Formula & System & Theory & Remark & Calculated gap between filled and empty levels [eV] \\
\hline
elpasolite Cs₂NaUCl₆ & Br_{Cl} center, 1 out of 18 & M08-HX & doubtful & 4.520 \\